Simulation summary

compound	symmetry	system	method	remark	result
Mo_3 cluster supported on a WSe2 monolayer	-	lowest-energy structure found, unreacted with the surface	r2SCAN+rVV10	this method missed its lab check; rests on an intact structure that is metastable against reacting with the surface	energy to detach one atom as an isolated adatom 2.14 eV
amorphous In-Zn oxide (In:Zn = 2:1)	-	Zn atom (bonded to 4 O; 2.98 Å from the defect) at interstitial H (charge +1; as a hydroxyl; nearest metals In at 2.6 Å, In at 2.6 Å, Zn at 2.7 Å, Zn at 2.8 Å and Zn at 3.0 Å)	r²SCAN	such values missed their lab check; a learned potential made the glass; includes a lasting rearrangement of the glass	quadrupole coupling C_Q of ⁶⁷Zn 23.2 MHz; field-gradient asymmetry η 0.61
perovskite-type SrTiO3 in which barium replaces 5 of the strontium atoms in 8 formula units	-	one fully relaxed SQS supercell, Cm symmetry, apc ≤ bpc ≤ cpc	DFT-LDA	the same calculation in r2SCAN+rVV10 missed its lab check; the cell is polar, so this may be a frozen ferroelectric's response; omits the quantum motion that keeps real SrTiO3 non-polar	soft-mode frequency along a 95 cm-1; soft-mode frequency along b 90 cm-1; soft-mode frequency along c 90 cm-1; soft-mode share of the ionic permittivity along a 0.44; soft-mode share of the ionic permittivity along b 0.31; soft-mode share of the ionic permittivity along c 0.31
MgO	Fm-3m	Se on O's site	r2SCAN with HSE06 band edges	the host's gap may be too narrow	transition level above valence band (+2/+1) 0.65 eV; transition level below conduction band (+2/+1) 5.89 eV; transition level above valence band (+1/0) 1.30 eV; transition level below conduction band (+1/0) 5.24 eV